Simulation summary

[r2SCAN+rVV10] α-cristobalite SiO2(101) surface with 4.9 single silanols/nm², etch step (*O)2SiCl2 + HCl(g) → (*O)SiCl3 + *OH (HCl breaking the Si-O back bond; once the site has reacted with 1 HCl), 1.63 nm² cell: length of the new silicon–chlorine bond in the reaction product = 2.03 Å, length of the new oxygen–hydrogen bond in the reaction product = 0.97 Å
[detailed balance with unit sticking on rev-vdW-DF2] PH3 adsorbed on the Al-terminated Ni2Al3(10-11) surface (remark: this method missed its lab check on binding energies): lg(k_des/s⁻¹) at T = 200 °C = 8.1, lg(k_des/s⁻¹) at T = 300 °C = 9.3, lg(k_des/s⁻¹) at T = 400 °C = 10.1
[PBEsol ΔSCF on r2SCAN+rVV10 geometries] hydroxylated monoclinic ZrO2(-111), with 4.5 bridging OH per nm², surface Zr atom (bonded to 6 O, and to C of the adsorbate; 1.6 Å below the adsorbate-free surface's top heavy atom) beside intact adsorbed hexafluorobutadiene, coverage 0.75 per nm² (remark: its lab check passed, but had no case like this; its calibration, in a metal, may not carry over; less sure for a transition metal in a compound): E_B(Zr 3d5/2) (adsorbate-free surface E_vac = 0, calibrated to one experimental line) = 185.35 eV
[r2SCAN+rVV10] zinc blende GaN with Sr on 12.5% of the cation sites and Zr on 12.5% of the cation sites, stress-free, one quasi-random Ga36Sr6Zr6N48 cell (remark: the same calculation in HSE06 missed its lab check): calculated band gap (counting any defect levels) = 1.30 eV
[HSE] V_O + 2H defect close to the HfSiO4/Si(001) interface, 0.4 Å into the amorphous HfSiO4 from interface 1, the upper (001) face of Si against HfSiO4 (remark: one site in one model; its depth differs with its charge; not checked against measurements): binding energy (positive if bound) relative to 2 separate atoms of interstitial H 7.6 Å into the amorphous HfSiO4 (Fermi level at the VBM of Si) = 1.27 eV
[HSE06 ΔSCF on r2SCAN+rVV10 geometries] bare (10-10) face of GaN, O atom (bonded to C, and to Ga of the surface) of intact adsorbed Mo(CO)6, coverage 1.01 per nm² (remark: not checked against measurements): core-level O 1s binding-energy shift relative to O bonded to C in gaseous hexacarbonylmolybdenum = -2.98 eV
[r²SCAN] V2N (P-31m, #162), Ag on the N site, the lowest of the inequivalent sites: Bader charge on Ag = -1.18 e, local magnetic moment on Ag = 0 μB, relaxation volume = 15.3 Å^3, shortest Ag-V interatomic distance = 2.27 Å
[HSE] cubic Y2O3, pair made of Ca on the Y site and Zr on the Y site, charge -1, spin 1/2, on the Y site with 6 O at a mean 2.28 Å and the Y site with 6 O at a mean 2.28 Å, about C1 symmetry, nucleus: Y with 6 O at 2.24 to 2.39 Å, 3.8 Å from the atom with the most spin: atomic spin population (Voronoi partitioning) = 0.124 electrons, net s-electron spin within the atom's projector augmented-wave sphere = 0.004 electrons, local p-channel spin population (PAW-sphere projection) = 0.017 electrons, d-projected spin magnetization within the atom's PAW sphere = 0.061 electrons, f-projected spin magnetization within the atom's PAW sphere = 0.004 electrons
[transition-state theory on HSE06-D3(BJ)//r2SCAN+rVV10] Si(100)-(2×1):H (one H per dimer atom), reaction Si-H* + Ge2H6 → Si-GeH3* + GeH4 (ligand exchange on a hydrogen-ended surface; GeH3 = germyl), 1.18 nm² cell (remark: not checked against measurements): common logarithm of the rate coefficient in s⁻¹ for reaction from the adsorbed state at T = 300 °C = -7.9, common logarithm of the rate coefficient in s⁻¹ for reaction from the adsorbed state at T = 400 °C = -4.8
[r²SCAN] Cu (Fm-3m, #225), substitutional Co dopant, 108-site supercell (remark: a lower filling of the d orbitals may be missing): local magnetic moment on Co = 1.87 μB
[r2SCAN+rVV10] hydrogenated a-SiCN containing 21 atom % H (Si46N32C26H28 supercell), reaction Si-H + H2 → Si-H + H2 of one molecule with one Si-H bond, at one 1.46 Å bond picked as typical, with the attacked Si bonded to 1 H and 3 N, and the leaving H to 1 Si, at the transition state (remark: the glass is a bond-switching model; other bonds change too): partial charge of the attacked silicon from Bader analysis = 3.04 e, QTAIM charge of the leaving H atom = -0.36 e, QTAIM charge of the molecule's attacking H atom = -0.53 e, Bader charge of the transferred hydrogen = 0.11 e
[rev-vdW-DF2] SiH adsorbed on the Si-terminated Mo3Si(110) surface pre-covered by 4.4 Cl nm⁻², 1.35 nm² cell: minimum Si(ads)-Si(surf) bond distance = 2.46 Å, d_min(Si–Mo), adsorbate Si to surface Mo = 2.53 Å, Si–H bond distance in the adsorbate = 1.50 Å
[PBEsol on r2SCAN geometries] WN (Pm-3m, #221), Fe hopping between interstitial positions: Fe magnetic moment at the saddle point = 0 μB
[harmonic transition-state theory on rev-vdW-DF2] SiH3N(CH3)2* dissociation to SiH2N(CH3)2* + H* on the CoSi2(110) surface exposing both Co and Si (remark: this method missed its lab check on barriers; it probably has a faster way to split; DFT didn't follow the whole path): log10 of the reverse rate constant in s⁻¹ at 300 °C, per site at unit coverages = 4.9, log10 of the reactive sticking probability at 300 °C = -0.1
[r2SCAN+rVV10] initially bare m-WO3(001) at an oxygen replacement density of 3.7 nm⁻², with 2 Br taking the place of each O, 1.08 nm² cell: average Bader charge on added Br atoms coordinated to 1 W = -0.38 e, mean Br-W bond length for added Br bonded to 1 W = 2.476 Å
[r2SCAN+rVV10] diamond(100)-(2×1), with one H on each dimer atom, after replacing 4.0 H per nm² by Br, 1.01 nm² cell: n_bb,broken per simulation cell = 0